Calculated properties

S-doped Ru (11-24) GB (interstitial site 2) by r2SCAN (VASP, on a learned potential's structure, coarse mesh, grain ang: 14, relaxed ang: 9) => energy of segregation per defect -1.95 eV, grain boundary formation energy 1.04 J/m^2
Ga for Ge in plane 5 (site 3, with 1 Ge and 3 Si as neighbours) at a contact of amorphous Ti0.50(Si,Ge)0.50 on Si0.5Ge0.5, sample 4 by r2SCAN => volume change on adding the dopant -1.98 Å3, energy remaining after the dopant is removed 0.0010 eV, magnitude of the irreversible volume change left after dopant removal 0.90 Å3
oxygen on a monolayer of Pd on Ru(0001), after 1 L of O2 at 350 K by kinetic Monte Carlo on r2SCAN (VASP) => oxygen surface coverage 0.00 ML
Sb-on-Si defect in atomic layer 5 (site 8, next to 4 Si atoms) of the Si/amorphous Ti0.50Si0.50 junction, wide sample 1 by r2SCAN (our DFT code, on VASP's structure, spin orbit: False) => dopant segregation energy referenced to the bulk -0.31 eV, electron barrier height shift -0.320 eV
a-Ti0.62(Si,Ge)0.38/Si0.5Ge0.5 contact sample no. 1 with P_Ge at film site no. 7 (8 Ti + 1 Si coordination) by HSE06+SOC => dopant segregation energy referenced to the bulk -1.86 eV, electron barrier height shift 0.02 eV
C hopping along O-Si⁴⁺-O at a Si(110)/SiO2 interface, model A (around 8: Si-O-Si 129° and 153°) at +4.0% strain by PET-MAD (a learned potential) => reaction energy of the hop -0.550 eV, energy barrier for the hop 1.79 eV
oxygen adlayer formed by exposing Zr(0001) to 147 langmuirs of O2 at 400 K by r2SCAN (VASP) => adsorption energy of the last O atoms added -5.04 eV, average oxygen chemisorption energy -5.95 eV
As hopping along Si⁰-Si²⁺-O at a rough Si(001)/SiO2 interface (entry 27: Si-Si 2.45 Å, Si-O-Si 142°) by r2SCAN (CP2K, on a learned potential's structure, spin orbit: False) => energy barrier for the hop 2.08 eV
O2 on W(110) with no preadsorbed species by the mean of r2SCAN and BEEF-vdW => O2 dissociation energy barrier ΔE‡ 0.00 eV, O2 dissociative chemisorption energy -8.16 eV, work function prior to adsorption of O2 4.94 eV
F3Si–OSiF3 by ωB97M-V (Psi4, def2-TZVPD, basis: jun-cc-pV(Q+d)Z) => ΔE for the reaction with one F atom -0.569 eV
germanium diffusion via O-Si⁴⁺-O around site 79 in amorphous SiO2 model A (Si-O-Si bond angles of 137° and 138°) by HSE06 (VASP, on relaxed structures, arrangements: 3, test path: True) => energy barrier for the hop 1.35 eV
substitutional Al on Si site 1 (1 Ge and 3 Si neighbors) in layer 4 of the a-Ti0.50(Si,Ge)0.50/Si0.5Ge0.5 interface (sample 3) by HSE06+SOC => dopant segregation energy referenced to the bulk -0.23 eV, electron barrier height shift 0.624 eV